NaTiSe2 (R-3m): calculated and measured properties

Lattice constant a. Calculations give 3.648 Å with PBEsol. Measurements give 3.695 Å.